First-principles data

Crystal & Symmetry & Functional & Remark & Formation energy [eV/atom] \\
\hline
Pb2CdBi2 & I4/mmm, tetragonal & HSE06 & doubtful: it relaxed to a cell whose proportions differ from the given one's by over 8% & 0.2 \\
Li2HgSiS2Se2 & Ama2, orthorhombic & r²SCAN & - & -0.9 \\
Rh4NiCu5 & P3m1, trigonal & r²SCAN & - & 0.1 \\
TiMo3Se5Te3 & Cm & OFR2 & doubtful: it includes the strain energy of another functional's geometry & -0.6 \\